Calculated properties

According to r2SCAN+U and HSE06, NaFeF3 [Cmcm] has an electronic permittivity of 2.17, an ionic permittivity of 5.28, a refractive index of 1.47, a birefringence of 0.041, a reflectance below the gap of 0.037 and an electronic polarisability of 3.93 Å³ per formula unit.
At the DFT-r2SCAN level, the Ta-Ru compound TaRu₃ [No. 139] shows a percent change of axes for 1 percent of volume (a) of 0.31 and a percent change of axes for 1 percent of volume (c) of 0.38.
At the HSE06+SOC level, electrons in LiBa₄CuO₄(CO₃)₂ [No. 121] shows a Seebeck coefficient at 600 K (doping 1e+18 per cm³) of -681 μV/K, a Seebeck coefficient at 600 K (doping 1e+19 per cm³) of -482 μV/K, a Seebeck coefficient at 600 K (doping 1e+20 per cm³) of -284 μV/K and a Seebeck coefficient at 600 K (doping 1e+21 per cm³) of -93 μV/K.
At the DFT-r2SCAN level, the Sc-Ni-Al compound Sc₃Ni₆Al₂ [No. 229] shows an electron phonon coupling lambda of 0.23, a three lowest branches share of lambda of 6 %, a superconducting temperature of 0.00 K, a superconducting temperature anisotropic of 0.00 K, a Sommerfeld coefficient with phonon enhancement of 17 mJ/(K² mol of formula units) and a states of both spins at Fermi level of 0.53 per eV per atom.